First-principles data

HSE06-D3(BJ)//r²SCAN+rVV10 with a ωB97M-V cluster correction run on otherwise H-covered Si(001)-2×1 with unrebonded SB steps, reaction Br* + H* → HBr(g) (recombinative desorption) at two neighbouring atoms of a step's edge (Ge-Br and Ge-H), 4.73 nm² cell (remark: r2SCAN+rVV10 missed its lab check on barriers; a spin crossing wasn't calculated; a state with two lone dangling bonds may have a lower, spin-polarized form; the saddle may be that of another motion) finished: forward activation energy = 2.62 eV, backward barrier from the adsorbed products = 0.03 eV
harmonic transition-state theory on r²SCAN+rVV10//rev-vdW-DF2 run on the reaction AlHCl* → AlCl* + H* on W(110) (remark: the same calculation in rev-vdW-DF2 missed its lab check on barriers; no saddle, as the path falls straight to the products) finished: log10(k1/s⁻¹), forward step, T = 200 °C = 12.7, log10(k1/s⁻¹), forward step, T = 300 °C = 12.7, log10(k1/s⁻¹), forward step, T = 400 °C = 12.7, log10 of the reverse rate constant in s⁻¹ at 300 °C, per site at unit coverages = 10.8
DFT-r2SCAN run on ZnGaInO4 in No. 10, Hg replacing Ga, cation-ordered structure, total magnetic moment 0 μB for q = +1 and 1 μB for q = 0 (remark: a lower electronic state was found; one charge would lose its carrier to a band; such barriers missed their lab check, and real ones can be far lower) finished: classical barrier for electron capture at charge state +1 (configuration-coordinate diagram) = 0.73 eV, Marcus electron-capture barrier, q = +1 = 1.39 eV, ΔEb for hole capture, q = 0 (classical, from potential energy curves along the configuration coordinate) = 0.18 eV, Marcus barrier for valence-band hole capture by the 0 charge state = 0.17 eV
DD-RSH-CAM run on 2H-WSe2, P replacing Se (remark: this method missed its lab check) finished: upper limit of the stable charge-state range = 0.00 e, lowest stable charge state q = -1 e
DFT-HSE06 run on Si(001)/Si4O5N2 interface, Si dangling bond (backed by three Si, a model of the Pb1 centre) with B in place of the Si near the interface, d_int = 1.1 Å (in Si, from interface #2) (remark: one site in one model) finished: M_tot (spin) for charge state -1 = 1 μB, length of the shortest bond formed by the B atom, with Si, charge state -1 = 1.977 Å, IAO charge of the B atom, charge state -1 = -0.82 e, maximum on-site spin moment from Hirshfeld partitioning, on B, charge state -1 = 0.42 μB
DFT-r2SCAN run on amorphous In-Zn-O with In:Zn = 2:1, O atom (bonded to 1 In and 3 Zn; 3.28 Å from the defect) at an O vacancy (charge 0; the missing O was bonded to 3 In; nearest metals In at 1.4 Å, In at 2.1 Å, In at 2.4 Å, In at 3.3 Å and In at 3.3 Å) (remark: such values missed their lab check; a learned potential made the glass) finished: oxygen-17 quadrupolar coupling C_Q = 2.01 MHz, asymmetry parameter of the nuclear quadrupole interaction = 0.64
r²SCAN+rVV10//rev-vdW-DF2 run on CNH2* → NH2* + C* on Ru(10-11) (remark: not checked against measurements) finished: reaction energy E_rxn, non-interacting separate adsorbates = -0.88 eV
DFT-r2SCAN run on diamond-cubic Ge in Fd-3m, Ru on Ge's site, net spin 0 μB at charge 0 and 1 μB at charge -1 (remark: one charge would lose its carrier to a band; depends on the cell's size; such values missed their lab check) finished: Franck–Condon energy EFC in final charge state 0, from the ground-state geometry of initial charge state -1 = 0.01 eV, Huang–Rhys factor for lattice relaxation after the charge-state change -1 → 0, evaluated in charge state 0 = 0.71, effective vibrational energy ħΩ of the charge 0 state along the 0/-1 configuration coordinate = 20 meV, Franck–Condon energy EFC in final charge state -1, from the ground-state geometry of initial charge state 0 = 0.01 eV, Huang–Rhys factor for lattice relaxation after the charge-state change 0 → -1, evaluated in charge state -1 = 0.65, effective vibrational energy ħΩ of the charge -1 state along the 0/-1 configuration coordinate = 19 meV